Calculated properties

Q: What does r2SCAN with semicore states give for a Ga atom (bonded to 4 O at 1.83 to 1.90 Å) (the 3rd highest in coupling of 3 such) in amorphous gallium-zinc oxide (2:1 Ga:Zn) (non-defective cell, melt-quench realization 1) (remark: such values missed their lab check; a learned potential made the glass)?
A: The C_Q (e²qQ/h) of ⁷¹Ga is -22.2 MHz.